First-principles data

1. non-crystalline Hf0.5Zr0.5O2 layer over a non-crystalline SiO2 underlayer, Si atom (bonded to 4 O at 1.58 to 1.70 Å; 2.3 Å from the defect's centre; 0.9 Å into the amorphous SiO2 from the interface) at interstitial H (charge +1; 1.7 Å into the amorphous SiO2 from the interface) in a stack: PBEsol ΔSCF on HSE06 geometries (remark: atoms' shifts narrowly missed their lab check; one small model of the interface; the frozen core made Si's shifts 12% too large in test molecules) Si 2p XPS peak shift toward higher binding energy from the average position inside the amorphous SiO2 before the defect is introduced -0.10 eV, initial-state Si 2p CLS vs. the mean line of the defect-free a-SiO2 interior 0.29 eV, final-state contribution to the Si 2p core-level shift relative to the mean line inside defect-free amorphous SiO2 -0.39 eV
2. SiO2/Si(001) at 1.5% biaxial tensile strain, Si atom (bonded to 3 Si at 2.36 to 2.40 Å; 2.1 Å from the defect's centre; 3.4 Å into the Si from the interface) at a Si vacancy (charge 0; 2.1 Å into the Si from the interface) in a stack: PBEsol ΔSCF on HSE06 geometries (remark: atoms' shifts narrowly missed their lab check; one small model of the interface; atoms move off their sites; the frozen core made Si's shifts 12% too large in test molecules) Si 2p XPS chemical shift from the mean binding energy inside the defect-free silicon -0.35 eV, initial-state Si 2p CLS vs. the mean line of the defect-free Si interior -0.29 eV, final-state component of the Si 2p CLS (vs. defect-free Si interior average) -0.06 eV
3. beta-Si3N4 in P63/m, Mg on Si's site next to Si on N's site, charge -1, on the N site with 3 Si at 1.73 Å, atom: Si with 2 N at 2.11 to 2.71 Å, 2 Si at 2.18 to 2.19 Å and 1 Mg at 2.50 Å, part of the defect: HSE06 ΔSCF on r2SCAN geometries (remark: such values missed their lab check; the frozen core may make Si's shifts 10 to 20% too large) ΔBE(Si 2p) vs. defect-free bulk -4.21 eV
4. Al2O3-on-silicon system with (001) substrate orientation, Si atom (bonded to 4 Si at 2.35 to 2.37 Å; 5.6 Å from the defect's centre; 8.6 Å into the Si from the other interface) at interstitial H (charge -1; 7.4 Å into the Si from the interface) in a stack: r2SCAN ΔSCF on HSE06 geometries (remark: atoms' shifts narrowly missed their lab check; one small model of the interface; the frozen core made Si's shifts 12% too large in test molecules) Si 2p binding energy shift with respect to the same atom without the defect -0.33 eV
5. Si0.75Ge0.25(001) channel strained to Si with HfO2/SiO2 as gate dielectric, Si atom (bonded to 1 O at 1.61 Å, 1 Br at 2.23 Å and 2 Ge at 2.36 to 2.37 Å; bonded to the added Br; 0.4 Å into the Si0.75Ge0.25 from the Si0.75Ge0.25/SiO2 interface at the channel's lower face) at a Si dangling bond (backed by two Ge and one O) with added Br (charge 0; 0.6 Å into the amorphous SiO2 from the Si0.75Ge0.25/SiO2 interface at the channel's lower face) in a stack: PBEsol ΔSCF on HSE06 geometries (remark: atoms' shifts narrowly missed their lab check; one small model of the interface; the alloy is an ordered stand-in; the frozen core made Si's shifts 12% too large in test molecules) Si 2p XPS chemical shift relative to the average binding energy inside defect-free Si0.75Ge0.25 1.52 eV, Si 2p ΔBE (initial-state part, ref. mean BE inside Si0.75Ge0.25 without the defect) 1.07 eV, Si 2p final-state shift vs. the average peak position in the interior of the pristine Si0.75Ge0.25 0.45 eV
6. 4H-silicon carbide, Si-on-C antisite next to a S-on-C substitution, 4H polytype, charge 0, on the C site with 4 Si at 1.88 to 1.90 Å and the C site with 4 Si at 1.89 Å, atom: Si with 4 Si at 2.14 to 2.16 Å, part of the defect: PBEsol ΔSCF on r2SCAN geometries (remark: such values missed their lab check; the frozen core may make Si's shifts 10 to 20% too large) Si 2p core-level binding energy shift relative to the average over Si sites in the perfect crystal -2.54 eV
7. Si3N4-on-silicon system with (111) substrate orientation, Si atom (bonded to 3 N at 1.65 to 1.67 Å; 2.2 Å from the defect's centre; 2.7 Å into the amorphous Si3N4 from the interface) at an N vacancy (charge +1; 2.2 Å into the amorphous Si3N4 from the interface) in a stack: HSE06 ΔSCF (remark: atoms' shifts narrowly missed their lab check; one small model of the interface; the frozen core made Si's shifts 12% too large in test molecules) Si 2p binding energy shift with respect to the same atom without the defect 1.09 eV
8. epitaxial Si on Si0.75Ge0.25(001) strained to the substrate lattice, Si atom (bonded to 4 Si at 2.36 to 2.37 Å; 4.1 Å from the defect's centre; 0.7 Å into the Si from the interface) at interstitial H (charge +1; 1.3 Å into the Si from the interface) in a stack: HSE06 ΔSCF (remark: atoms' shifts narrowly missed their lab check; one small model of the interface; the frozen core made Si's shifts 12% too large in test molecules) Si 2p binding energy shift with respect to the same atom without the defect 0.30 eV
9. orthorhombic HfO2(100)/amorphous SiO2 stack, Si atom (bonded to 4 O at 1.60 to 1.67 Å; 2.3 Å from the defect's centre; 1.7 Å into the amorphous SiO2 from the interface) at interstitial H (charge +1; 1.4 Å into the amorphous SiO2 from the interface) in a stack: r2SCAN ΔSCF on HSE06 geometries (remark: atoms' shifts narrowly missed their lab check; one small model of the interface; the frozen core made Si's shifts 12% too large in test molecules) Si 2p binding energy shift with respect to the same atom without the defect 1.28 eV
10. pseudomorphic Si0.5Ge0.5 layer on the Si(001) substrate, Si atom (bonded to 2 Si at 2.37 to 2.49 Å and 1 Ge at 2.44 Å; 1.9 Å from the defect's centre; 3.6 Å into the Si0.5Ge0.5 from the interface) at a Si vacancy (charge -2; 4.9 Å into the Si0.5Ge0.5 from the interface) in a stack: r2SCAN ΔSCF on HSE06 geometries (remark: atoms' shifts narrowly missed their lab check; one small model of the interface; the frozen core made Si's shifts 12% too large in test molecules) Si 2p XPS chemical shift relative to the average binding energy inside defect-free Si0.5Ge0.5 -0.40 eV
11. cubic boron arsenide, vacant B site next to a Si-on-B substitution, charge -2, atom: Si with 4 As at 2.26 to 2.30 Å, part of the defect: HSE06 ΔSCF on r2SCAN geometries (remark: such values missed their lab check; one k-point can split like atoms by about 0.3 eV; the frozen core may make Si's shifts 10 to 20% too large) Si 2p core-level binding energy shift relative to substitutional Si on the B site in charge state +1 -1.40 eV
12. SiO2 on polar GaN surfaces, Si atom (bonded to 3 O at 1.62 to 1.65 Å and 1 Ga at 2.48 Å; 1.7 Å from the defect's centre; 1.7 Å into the amorphous SiO2 from the interface at the Ga face (0001) of GaN) at an O vacancy (charge 0; 0.7 Å into the amorphous SiO2 from the interface at the Ga face (0001) of GaN) in a stack: r2SCAN ΔSCF on HSE06 geometries (remark: atoms' shifts narrowly missed their lab check; one small model of the interface; the frozen core made Si's shifts 12% too large in test molecules) Si 2p XPS peak shift toward higher binding energy from the average position inside the amorphous SiO2 before the defect is introduced -1.58 eV
13. Si2N2O on Si(001), Si atom (bonded to 1 O at 1.67 Å and 3 N at 1.69 to 1.71 Å; 1.6 Å from the defect's centre; 1.4 Å into the amorphous Si2N2O from the interface) at an N vacancy (charge +1; 0.7 Å into the amorphous Si2N2O from the interface) in a stack: PBEsol ΔSCF on HSE06 geometries (remark: atoms' shifts narrowly missed their lab check; one small model of the interface; atoms move off their sites; the frozen core made Si's shifts 12% too large in test molecules) Si 2p binding energy shift with respect to the same atom without the defect 0.47 eV, Si 2p core-level shift in the initial-state approximation, with respect to the same atom in the absence of the defect 0.40 eV, final-state contribution to the Si 2p core-level shift relative to the same atom without the defect 0.07 eV
14. Hf0.5Zr0.5O2/SiO2 gate stack on Si(001), Si atom (bonded to 3 O at 1.66 to 1.69 Å and 1 Zr at 3.09 Å; 1.4 Å from the defect's centre; 0.2 Å into the amorphous SiO2 from the SiO2/Hf0.5Zr0.5O2 interface nearest the channel's lower face) at an O vacancy (charge 0; 0.9 Å into the amorphous Hf0.5Zr0.5O2 from the SiO2/Hf0.5Zr0.5O2 interface nearest the channel's lower face) in a stack: HSE06 ΔSCF (remark: atoms' shifts narrowly missed their lab check; one small model of the interface; the frozen core made Si's shifts 12% too large in test molecules) Si 2p binding energy shift with respect to the same atom without the defect -1.55 eV
15. amorphous Al2O3 on amorphous SiO2, Si atom (bonded to 4 O at 1.56 to 1.76 Å; 3.8 Å from the defect's centre; 0.3 Å into the amorphous Al2O3 from the interface) at an O vacancy with added 2 H (charge +4; 2.4 Å into the amorphous Al2O3 from the interface) in a stack: r2SCAN ΔSCF on HSE06 geometries (remark: atoms' shifts narrowly missed their lab check; one small model of the interface; includes a wider rearrangement of the stack; an unsure alignment; atoms move off their sites; the passivant doesn't stay bonded at the defect; the frozen core made Si's shifts 12% too large in test molecules; includes this model's interface dipole) Si 2p XPS peak shift toward higher binding energy from the average position inside the amorphous SiO2 before the defect is introduced 1.63 eV
16. 4H-SiC substrate with its polar faces covered by nitrided SiO2, Si atom (bonded to 2 O at 1.62 to 1.63 Å and 2 N at 1.67 to 1.92 Å; 2.5 Å from the defect's centre; 1.7 Å into the amorphous SiO2 from the interface at the Si face (0001) of 4H-SiC) at an O vacancy (charge +2; 3.9 Å into the amorphous SiO2 from the interface at the Si face (0001) of 4H-SiC) in a stack: r2SCAN ΔSCF on HSE06 geometries (remark: atoms' shifts narrowly missed their lab check; one small model of the interface; the frozen core made Si's shifts 12% too large in test molecules; includes this model's interface dipole; not converged with the cell's size) Si 2p core-level shift (CLS) referenced to the average binding energy inside the 4H-SiC with the defect absent 3.50 eV
17. CuAu-I ordered InGaAs2 in P-4m2, Si on Ga's site next to Zn on Ga's site, In and Ga in alternate (001) planes (the real alloy is mostly random), charge 0, atom: Si with 4 As at 2.37 to 2.41 Å, part of the defect: r2SCAN ΔSCF (remark: such values missed their lab check; one k-point can split like atoms by about 0.3 eV; the frozen core may make Si's shifts 10 to 20% too large) Si 2p core-level binding energy shift relative to substitutional Si on the Ga site in charge state +1 -0.26 eV, initial-state term of ΔEB(Si 2p) (reference: Si on the Ga site, defect charge +1) -0.27 eV, Si 2p XPS shift due to final-state effects (referenced to silicon substituting for gallium in the +1 charge state) 0.01 eV
18. HfO2-on-silicon system with (001) substrate orientation, Si atom (bonded to 1 O at 1.62 Å, 1 N at 1.84 Å and 2 Si at 2.41 to 2.44 Å; bonded to the added N; 0.8 Å into the Si from the interface) at a Si dangling bond (backed by three Si) with N in place of the Si (charge 0; 1.2 Å into the Si from the interface) in a stack: HSE06 ΔSCF (remark: atoms' shifts narrowly missed their lab check; one small model of the interface; the frozen core made Si's shifts 12% too large in test molecules) Si 2p XPS chemical shift from the mean binding energy inside the defect-free silicon 1.22 eV
19. Al2O3/SiO2 on Si(001), Si atom (bonded to 3 Si at 2.40 to 2.46 Å; 0.0 Å from the defect's centre; 0.2 Å into the Si from the Si/SiO2 interface at the channel's upper face) at a Si dangling bond (backed by three Si) (charge -1; 0.2 Å into the Si from the Si/SiO2 interface at the channel's upper face) in a stack: r2SCAN ΔSCF on HSE06 geometries (remark: atoms' shifts narrowly missed their lab check; one small model of the interface; the frozen core made Si's shifts 12% too large in test molecules) Si 2p binding energy shift with respect to the same atom without the defect -1.52 eV
20. HfO2/SiO2 gate stack on Si(001), Si atom (bonded to 4 O at 1.61 to 1.64 Å; bonded to the added O; 2.6 Å into the amorphous SiO2 from the Si/SiO2 interface at the channel's upper face) at interstitial O (charge 0; 1.4 Å into the amorphous SiO2 from the Si/SiO2 interface at the channel's upper face) in a stack: PBEsol ΔSCF on HSE06 geometries (remark: atoms' shifts narrowly missed their lab check; one small model of the interface; atoms move off their sites; the frozen core made Si's shifts 12% too large in test molecules) Si 2p binding energy shift with respect to the same atom without the defect -0.06 eV, Si 2p core-level shift in the initial-state approximation, with respect to the same atom in the absence of the defect -0.16 eV, final-state contribution to the Si 2p core-level shift relative to the same atom without the defect 0.10 eV
21. SiO2 on strained Si0.75Ge0.25(001) lattice-matched in plane to Si, Si atom (bonded to 3 O at 1.62 to 1.64 Å and 1 Si at 2.46 Å; 1.4 Å from the defect's centre; 3.1 Å into the amorphous SiO2 from the interface) at an O vacancy (charge 0; 1.8 Å into the amorphous SiO2 from the interface) in a stack: HSE06 ΔSCF (remark: atoms' shifts narrowly missed their lab check; one small model of the interface; the alloy is an ordered stand-in; the frozen core made Si's shifts 12% too large in test molecules; includes this model's interface dipole) Si 2p XPS chemical shift relative to the average binding energy inside defect-free Si0.75Ge0.25 2.88 eV
22. SiO2 on strained Si0.5Ge0.5(001) lattice-matched in plane to Si, Si atom (bonded to 1 O at 1.68 Å, 1 Ge at 2.40 Å and 1 Si at 2.41 Å; 1.4 Å from the defect's centre; 0.6 Å into the Si0.5Ge0.5 from the interface) at an O vacancy (charge 0; 0.2 Å into the Si0.5Ge0.5 from the interface) in a stack: r2SCAN ΔSCF on HSE06 geometries (remark: atoms' shifts narrowly missed their lab check; one small model of the interface; the alloy is an ordered stand-in; the frozen core made Si's shifts 12% too large in test molecules) Si 2p binding energy shift with respect to the same atom without the defect -0.73 eV
23. rutile GeO2 in P42/mnm, As on Ge's site next to Si on Ge's site, charge -1, atom: Si with 6 O at 1.74 to 1.87 Å, part of the defect: HSE06 ΔSCF on r2SCAN geometries (remark: such values missed their lab check; the frozen core may make Si's shifts 10 to 20% too large) Si 2p core-level binding energy shift relative to substitutional Si on the Ge site in charge state 0 -0.63 eV
24. a-SiO2/a-InGaZnO4 stack (model 2), Si atom (bonded to 1 H at 1.53 Å and 3 O at 1.58 to 1.60 Å; bonded to the added H; 3.4 Å into the amorphous SiO2 from the interface) at an O vacancy with added 2 H (charge +2; 1.1 Å into the amorphous SiO2 from the interface) in a stack: HSE06 ΔSCF (remark: atoms' shifts narrowly missed their lab check; one small model of the interface; the frozen core made Si's shifts 12% too large in test molecules) Si 2p XPS peak shift toward higher binding energy from the average position inside the amorphous SiO2 before the defect is introduced 0.61 eV